Simulation summary

r2SCAN run on LaRh₂Sb in Pnma, no. 62 finished: real relative permittivity (n² − k²) at 633 nm = 2.8, imaginary relative permittivity (2nk) at 633 nm = 18
r2SCAN run on Sr₃Rh₂Pd₂As₄ in P3̄m1, no. 164 finished: real relative permittivity (n² − k²) at 633 nm = 1.5, imaginary relative permittivity (2nk) at 633 nm = 14